DFT results

compound, case, functional, remark, etch product desorption energy [eV]
ZnF2 (110), "reaction Zn(en)* + 2 F* → Zn vacancy + ZnF2(en)(g) (en = ethylenediamine) at a top Zn atom (originally bonded to 5 F), periodic surface cell, 1.65 nm² in area", RPBE//r²SCAN+rVV10, not checked against measurements, 2.32
amorphous ZrF4, "reaction Zr(py)* + 4 F* → Zr vacancy + ZrF4(py)(g) (py = pyridine) at a top Zr atom (originally bonded to 6 F), periodic surface cell, 1.39 nm² in area", r²SCAN+rVV10, not checked against measurements; one site of one small amorphous model, 3.47
HfF4 (-111), "reaction HfCl3* + F* → Hf vacancy + HfFCl3(g) at a top Hf atom (originally bonded to 6 F), periodic surface cell, 1.78 nm² in area", r²SCAN+rVV10, not checked against measurements; a state may be metastable, 2.55
6-fold site of α-AlF3(01-12), "reaction Al(Me2amd)2* + F* → Al vacancy + AlF(Me2amd)2(g) (Me2amd = N,N'-dimethylacetamidinate) at a top Al atom (originally bonded to 6 F), periodic surface cell, 1.92 nm² in area", RPBE//r²SCAN+rVV10, not checked against measurements; a state may be metastable, 0.61